Computed values

compound, case, functional, energy per atom referenced to the R3m structure [meV/atom]
wurtzite SiC, wurtzite-type initial configuration, MEAM (force field), -402.7